Calculated properties

When Be2Si2P3As (Pm) (P1 order with 50% unlike pairs) is calculated with r2SCAN, the volume is 17.2 Å³/atom.
When tetragonal AgGa₂PSe₂ (I4̄m2, #119) (biaxially strained by +1% in the (001) plane, cell otherwise fixed) is calculated with r2SCAN, the energy relative to the unstrained cell is 1.868 meV/atom and the mean in-plane stress, positive in tension is 1.372 GPa.